Calculated properties

## clean (111) surface of copper in comparison with amorphous HfO2 bearing 6.7 OH per square nanometer, initial uptake of tetrakis(tert-butoxo)hafnium after the inhibitor (dimethylamino)trimethylsilane (100 Pa; a full layer wherever it stays), precursor partial pressure 10 Pa
transition-state theory on optB88-vdW//r²SCAN+rVV10 (no better than guessing on published processes) results
remark: r2SCAN+rVV10 missed its lab check on sticking probabilities; first steps on ideal surfaces, not a film's selectivity; one patch of a glass that a learned potential made; this approach missed its lab check on selectivity; uptake on HfO2 is rough
orders of magnitude by which uptake on Cu(111) is faster than on HfO2 at 150 °C: 11.0